| Crystal | Case | Theory | Remark | ¹⁷O quadrupolar coupling constant C_Q [MHz] |
|---|---|---|---|---|
| amorphous InGaZnO4 (a-InGaZnO4) | O atom (bonded to 1 In and 2 Ga at 1.82 to 2.23 Å), sample 7, generated by quenching, no defect introduced | LAK on r2SCAN geometries | such values missed their lab check; a learned potential made the glass | -2.86 |